Sc4CSe in C2/c, no. 15 / r²SCAN / ρλ product along the least favorable axis: 52.8 ×10⁻¹⁶ Ω m² / spin polarisation of the current: -4 %
NaCrCl4 in C2/c, no. 15 / r2SCAN+U+rVV10 / depth of the other spin channel's band edge below the valence band maximum: 0.11 eV / CBM offset between the two spin channels: 1.11 eV
RaMn2O(PO4)2 in C2 / r2SCAN+U / avg. spin mag. moment per Mn (own + induced): 4 μ_B
Mn2AsO6 in P321 / r2SCAN+U / density of states at the Fermi level: 0.052 per eV per atom